Computed values

r²SCAN gives an In atom (bonded to 5 O; 2.86 Å from the defect) at an O vacancy holding two H (charge +2; as one H on metal and a hydroxyl; the missing O was bonded to 2 In, 1 Ga and 1 Zn; nearest metals Ga at 1.7 Å, Zn at 2.0 Å, In at 2.6 Å, In at 2.9 Å and Ga at 3.1 Å) in a-InGaZnO4 (low density, 5.53 g/cc) (remark: such values missed their lab check, which had only other elements; a learned potential made the glass) a ¹¹⁵In quadrupolar coupling constant C_Q of 207 MHz and an EFG tensor asymmetry of 0.83.